Calculations on Mg substituting for Al (Mg_Al) in AlZn2AgTe4 (I-42m) with r²SCAN+rVV10 with HSE06 band edges yield a (0/-1) acceptor level above the valence band of 0.05 eV and a (0/-1) acceptor level below the conduction band of 2.03 eV.
With r²SCAN, we obtain for SnCrO4 (001) (P21/c) (outermost layer O, subsurface O and CrSn) an out-of-plane displacement of outer oxygen atoms (positive away from the slab centre) of -0.08 Å.